According to rev-vdW-DF2, the band of the N-H stretch of weakly hydrogen-bonded NH bonded to two Si (one mode per cell) at the reacting site after the step N-H* + MoCl5 → N-MoCl4* + HCl on β-Si3N4(0001) with NH2 and NH coverages of 6.0 and 6.0 nm⁻² (lateral cell size 1.5 nm²) (remark: not checked against measurements; other bonds also changed, which the equation doesn't show; the product may have lower forms) has an IR intensity per cell from the dynamic dipole normal to the surface of 22 km/mol. At the PBEsol on HSE06 geometries level, In on Sn's site next to interstitial H in rutile SnO2 (P42/mnm) (charge +1, spin 1/2, about C1 symmetry, nucleus: Sn with 6 O at 2.01 to 2.18 Å, 2.18 Å from the atom with the most spin) (remark: the isotropic part lacks core polarization) shows an a_iso(¹¹⁹Sn) of 132 MHz and an axial component b of the tin-119 hyperfine tensor (A∥ = A_iso + 2b) of 3.34 MHz. According to HSE06 ΔSCF on r2SCAN+rVV10 geometries, a surface Ge atom (bonded to Si and 2 Ge, and to O of the adsorbate; 3.3 Å below the adsorbate-free surface's top heavy atom) beside reacted O2 (split into O (on Si) and O (on Ge and Si)) on clean, dimerized Si0.5Ge0.5(100) with p(2x2) dimer buckling (areal coverage of 0.82 per square nanometer) (remark: one random arrangement of the alloy; a 3p hole stands in for the 3d one; other products may be lower) has a Ge 3d5/2 core-level binding energy (CLBE, from the surface's pre-adsorption vacuum level, aligned to one measured peak) of 34.58 eV and a ΔEB(Ge 3d5/2) relative to the substrate line of 0.65 eV. At the r2SCAN on HSE06 geometries level, an Al–Al defect pair (Al_Zr–Al_Zr) in HZO (Pc, #7) (polar orthorhombic phase, Hf and Zr in alternate (001) planes, charge -1, spin 1/2, about C1 symmetry, nucleus: Hf with 7 O at 2.06 to 2.33 Å, 3.48 Å from the atom with the most spin) (remark: this charge is never the stable one) shows a Voronoi spin population of the atom of -0.001 electrons. At the DFT-r2SCAN level, a pair of substitutional Ni and P atoms on the Cu sublattice of copper (Fm-3m, #225) (periodic simulation cell of 108 sites) (remark: not checked against measurements; may not be converged with the k-mesh; only an order of magnitude, with no vibrational entropy) shows a log₁₀ K_pair at 100 °C (dilute-limit equilibrium ratio of pair concentration to the product of isolated-solute concentrations, all per host atom) of 3.1 and a log₁₀ K_pair at 400 °C (dilute-limit equilibrium ratio of pair concentration to the product of isolated-solute concentrations, all per host atom) of 2.3. According to r2SCAN ΔSCF, an In atom (with a share of the trapped electrons; neighbours O at 2.04, 2.23, 2.25, 2.37 and 2.39 Å; nearest metal In at 2.87 Å; 1.96 Å from the defect) at an O vacancy (charge 0; the missing O was bonded to 3 In and 1 Ga; nearest metals In at 1.8 Å, In at 2.0 Å, Ga at 2.1 Å, In at 2.7 Å and Ga at 3.7 Å) in amorphous oxide of In and Ga in the atomic ratio 3:1 (remark: not checked against measurements; a learned potential made the glass; it may ionize in a larger cell) has a ΔEB(In 3d) with respect to the pristine-film In average of -0.65 eV. According to PBEsol ΔSCF on HSE06 geometries, an Al atom (bonded to 5 O at 1.80 to 1.90 Å; 2.3 Å from the defect's centre; 0.8 Å into the amorphous Al2O3 from the interface) at an O vacancy (charge 0; at the interface) in a stack of orthorhombic Hf0.5Zr0.5O2(100) on amorphous Al2O3 (remark: atoms' shifts narrowly missed their lab check; one small model of the interface; the alloy is an ordered stand-in; the frozen core made Al's shifts 12% off in test molecules) has an Al 2p BE shift vs. the same atom without the defect of -0.06 eV, an initial-state Al 2p binding energy shift relative to the same atom in the defect-free structure of 0.10 eV and an Al 2p chemical shift due to final-state effects, relative to the same atom in the defect-free system of -0.16 eV. According to ωB97M-V/C-PCM//B3LYP-D4, the B-O bond-breaking reaction in wet etching of borosilicate glass (modeled as a B(OH)2-OSi(OH)3 cluster) by aqueous OH⁻ (1 M etchant, 2 more waters treated explicitly, associative channel) (remark: this method missed its lab check) has an activation free energy at 25 °C (largest rise from the reactants or any earlier minimum) of 52.9 kJ mol⁻¹ and a log10 k (Eyring, per bond, k in s⁻¹, 25 °C, 1 M etchant) of 3.5. At the ωB97M-V/SMD//B3LYP-D4 level, the aqueous reaction in which ClO⁻ oxidizes the silicon–silicon bond of SiHF-Si on an edge of the hydrogen-capped ten-silicon cage representing the silicon (100) face (explicit solvation by 3 extra waters, 1 molar etchant, oxidation in more than one elementary step) (remark: this method missed its lab check; the change with temperature is unreliable; only the oxidant's O transfer was searched, and its Cl transfer may be much faster) shows an activation free energy at 80 °C (largest rise from the reactants or any earlier minimum) of 48.3 kJ mol⁻¹ and a log10 k (Eyring, per bond, k in s⁻¹, 80 °C, 1 M etchant) of 5.7. At the RPBE//r2SCAN+rVV10 level, Cl-substituted α-quartz SiO2(0001) (1.4 O nm⁻² removed from the clean siloxane surface, 2 Cl added per O removed) (lateral cell area of 1.44 nm²) (remark: a rebuilt layer, which a real surface needn't reach) shows a modification-induced vacuum level shift, measured against the potential deep inside the slab of 0.05 eV. At the DFT-HSE06 level, chlorine substituting for oxygen in amorphous indium gallium zinc oxide (In:Ga:Zn = 4:1:1) (site mean) (remark: a learned potential made the glass; not checked against measurements; a lower hop is often missed; one hop doesn't show how mobile it is; the sites that gave a value needn't be typical) shows a minimum migration barrier for a single Cl hop in the +1 charge state of 1.05 eV. According to r2SCAN+rVV10, the etch step *Al + *NH2 + HBr(g) → *Al-Br + NH3(g) (HBr turning NH2 into NH3; once the site has reacted with 1 HBr) on AlN(10-10) surface with one terminal Al-F bond per top-layer Al and one terminal N-H bond per top-layer N (periodic slab with a lateral area of 0.93 nm²) (remark: includes the relief of any strain from the step before; the reference surface relaxed to a lower form) has a Al-Br distance in the product between the atoms that were meant to bond of 3.78 Å.